At the r2SCAN meta-GGA level, Ga on Zr's site next to Ga on Zr's site in monoclinic ZrO2 [P21/c] (charge -2) (remark: such values missed their lab check, which had only other elements) shows an initial-state Zr 3d BE shift vs. pristine bulk (one atom, 2.9 Å from defect center) of -0.49 eV, an initial-state Zr 3d BE shift vs. pristine bulk (one atom, 3.0 Å from defect center) of -0.53 eV, an initial-state Zr 3d BE shift vs. pristine bulk (one atom, 3.9 Å from defect center) of -0.52 eV and an initial-state Zr 3d BE shift vs. pristine bulk (one atom, 4.2 Å from defect center) of -0.38 eV.